{"formula": "surface decomposition of CO2* to CO* + O* on the Si termination of NbSi2(10-12)", "xc": "RPBE//rev-vdW-DF2", "remark": "not checked against measurements; the surface itself rearranges", "ΔEr (each adsorbed species calculated separately) [eV]": -1.53}